At the HSE06 level, AsO3Tl (No. 148) shows a calculated E_gap of 3.8 eV.

According to r²SCAN, Fe2Mn5S8 (No. 139) has a calculated E_gap of 0.0 eV.

According to r²SCAN, Cu2Ga5NO2 (No. 10) (without spin polarization) has a calculated E_gap of 0.0 eV.

According to r²SCAN, As2BeMn6Nb6Si3 (No. 174) has a calculated E_gap of 0.0 eV.

According to r²SCAN+U+rVV10, Pb2TiO3 (I4mm) has a calculated E_gap of 0.0 eV.

At the r²SCAN level, O5Y2Zn2 (No. 33) shows a calculated E_gap of 2.8 eV.

According to r²SCAN, Mn2Ti (No. 227) (without spin polarization) has a calculated E_gap of 0.0 eV.

According to r²SCAN+rVV10, Bi2GeS5 (No. 14) has a calculated E_gap of 2.0 eV.

At the r²SCAN+U+rVV10 level, MnO5RhSe (No. 7) shows a calculated E_gap of 0.0 eV.

According to HSE06, Fe2ZrO4 (I-4) has a calculated E_gap of 1.9 eV.

According to r²SCAN, AlCrN4Zn3 (No. 14) has a calculated E_gap of 1.8 eV.

At the HSE06 level, NaMoGeP3 (P3m1) shows a calculated E_gap of 0.6 eV.

At the HSE06 level, Fe2MnNi3O8 (No. 74) shows a calculated E_gap of 2.5 eV.

At the r²SCAN+D4 level, Ge3Sb2Se3 (No. 221) shows a calculated E_gap of 0.0 eV.

At the r²SCAN level, ScZnPS (P3m1) shows a calculated E_gap of 0.8 eV.

At the r²SCAN level, Mo2CoNiPt3 (Cm) shows a calculated E_gap of 0.0 eV.